{"compound": "In2 N2 Sr1", "space_group": "P6₃/mmc, hexagonal", "method": "PET-MAD-S 1.6+D3(BJ) (machine-learned potential)", "stiffness matrix element C44 [GPa]": 39.49, "Poisson's ratio (Voigt–Reuss–Hill average)": 0.258, "longitudinal wave velocity of the polycrystalline aggregate [km s⁻¹]": 5.114, "transverse sound velocity v_t of the polycrystalline aggregate [km s⁻¹]": 2.921, "elastic-constant Debye temperature T_D [K]": 372.7}
{"compound": "Al3 Ga2 In2 N7", "space_group": "R3m, rhombohedral", "system": "neutral missing In atom (site 1 of 2), 42-atom cell", "method": "MVS", "theoretical largest gap near E_F [eV]": 0.288, "theoretical energy gap between occupied and unoccupied states [eV]": 0.288}
{"compound": "Br7 Nb3 S1", "space_group": "P3m1, trigonal", "system": "two-dimensional (2D) nanosheet, 1 layer", "method": "MACE-MPA-0+D3(BJ) (machine-learned potential)", "cleaving energy [J/m^2]": 0.32}
{"compound": "diamond cubic Sn", "system": "substitutional Ti dopant, 1 in 32", "method": "r2SCAN meta-GGA", "cell parameter a [Å]": 6.555, "⟨d_NN⟩ (dopant site, 4-fold coordination) [Å]": 2.760, "volumetric strain based on volume per atom [%]": -0.536}
{"compound": "Ga4 In2 S3 Te3", "system": "two-dimensional (2D) nanosheet", "method": "r2SCAN meta-GGA", "theoretical largest gap near E_F [eV]": 1.744, "theoretical energy gap between occupied and unoccupied states [eV]": 1.744}
{"compound": "Al3 Ga1 Ge2 O10", "space_group": "Cm, monoclinic", "method": "DFT-LDA", "remark": "doubtful: it includes the strain energy of another functional's geometry", "ΔE_mix vs. Cmcm Ga₂GeO₅ and Cmcm Al₂GeO₅ [meV/atom]": 5.116}
{"compound": "GdScSi", "space_group": "I4/mmm", "system": "(100) surface, 8.3 Å film", "method": "PBEsol+SOC", "average DOS within approximately ±0.2 eV of the Fermi level [states/eV per atom]": 1.415, "maximum spin magnetic moment on a single atom [Bohr magnetons]": 6.928, "largest orbital moment magnitude on any atom [Bohr magnetons]": 0.113}
{"compound": "WMoIrRh", "space_group": "Pmmm", "system": "neutral W vacancy, 32-atom cell", "method": "r2SCAN meta-GGA", "mean outward NN displacement Δr around the defect [Å]": -0.009, "max. displacement of host atoms [Å]": 0.052}
{"compound": "B1 HfC", "system": "Bi atom occupying a Hf lattice site, 1 in 16", "method": "r2SCAN meta-GGA", "cell parameter a [Å]": 4.672, "⟨d_NN⟩ (dopant site, 6-fold coordination) [Å]": 2.428, "volumetric strain based on volume per atom [%]": 2.025}
{"compound": "Al2 Cu1 Mo1", "space_group": "Cmmm, orthorhombic", "system": "neutral Al antisite on the Mo site, 32-atom cell, from the pure elements", "method": "DFT-LDA", "remark": "doubtful: it includes the strain energy of another functional's geometry", "E_f [eV]": 0.11}
{"compound": "Ti8V3CrIr4", "space_group": "Pm-3m", "method": "DFT (PBEsol)", "average DOS within approximately ±0.4 eV of the Fermi level [states/eV per atom]": 1.055, "spin polarization near the Fermi level [%]": -25.25, "maximum spin magnetic moment on a single atom [Bohr magnetons]": 1.031, "MAE (positive for easy axis) [meV/atom]": 0.000, "E_MCA/V (easy axis positive) [MJ/m³]": 0.000, "orbital magnetic moment of the most magnetic element [Bohr magnetons]": 0.004}
{"compound": "Au1 Ca3 Pd2", "system": "(110)-oriented slab, about 7 Å thick, with Cu for the outermost Au", "method": "HSE06 hybrid DFT", "theoretical band gap [eV]": 0.00}
{"compound": "La3 O3 Sb1", "space_group": "P1̄, triclinic", "system": "Si atom occupying a Sb lattice site, 1 in 4", "method": "HSE12s", "remark": "doubtful", "theoretical largest gap near E_F [eV]": 0.743, "total spin magnetic moment of the cell [Bohr magnetons]": 0.000, "maximum spin magnetic moment on a single atom [Bohr magnetons]": 0.000}
{"compound": "Cd1 O2 Zn1", "space_group": "Pna2₁, orthorhombic", "system": "(100) surface, 11.8 Å film", "method": "r2SCAN+rVV10", "specific surface energy [J/m^2]": 1.14}
{"compound": "O4 Sb1 Sc1", "space_group": "C2/c, monoclinic", "system": "N atom occupying an O lattice site (next to 2 Sb and 1 Sc), 1 in 16", "method": "r2SCAN+rVV10", "ΔE_sub [eV]": 4.83}
{"compound": "Ag3 F7 Pt1", "space_group": "Cm, monoclinic", "system": "neutral interstitial Li atom, 33-atom cell, from the pure elements", "method": "DFT (PBEsol)", "E_f [eV]": -2.45}
{"compound": "Na5H4F", "space_group": "C2/m", "system": "(110) surface, 9.5 Å film", "method": "r2SCAN+D3(BJ)-ATM", "IP [eV]": 4.32}
{"compound": "RbKCl2F12", "space_group": "R-3", "method": "HSE06 hybrid DFT", "cell volume per atom [Å³ per atom]": 15.7}
{"compound": "LaNiO6I", "space_group": "P312", "system": "(11-20) surface, 7.8 Å film", "method": "SOGGA", "electron affinity [eV]": 5.04}
{"compound": "Ge1 Ni1 P3", "space_group": "Cc, monoclinic", "system": "neutral interstitial B atom, 30-atom cell, from the pure elements", "method": "DFT (PBEsol)", "E_f [eV]": 2.17}
{"compound": "FeCo5", "space_group": "P4/mmm", "method": "rev-vdW-DF2", "average DOS within approximately ±0.2 eV of the Fermi level [states/eV per atom]": 1.101, "spin polarization near the Fermi level [%]": -63.06, "maximum spin magnetic moment on a single atom [Bohr magnetons]": 2.397}
{"compound": "Cd3 S1 Se1 Te1", "space_group": "Cc, monoclinic", "system": "(010) surface, 7.5 Å film", "method": "HSE06 hybrid DFT", "theoretical E_g (direct) [eV]": 2.202}
{"compound": "Ga1 Ni1 Sc2", "space_group": "P4/mmm, tetragonal", "method": "DFT (PBEsol)", "formation energy per atom [eV atom⁻¹]": -0.59}
{"compound": "In6 Y1 Zn1", "space_group": "P4/mmm, tetragonal", "system": "Pb atom occupying an In lattice site (site 1 of 2), 1 in 24", "method": "HSE06 hybrid DFT", "average DOS within approximately ±0.4 eV of the Fermi level [states/eV per atom]": 0.418}